According to B3LYP-D4/C-PCM, the second activated complex formed as Cl⁻ breaks the Ge–O bond of Ge(OH)3-OGe(OH)3 (a cluster mimicking GeO2) in aqueous solution (3 further explicit waters, etchant at 1 mol/L, associative path; at this point: Ge-O breaks) has a Ge–O_LG distance (LG: leaving group) of 2.649 angstrom and an imaginary-mode frequency ν_i (magnitude) of 75 cm⁻¹.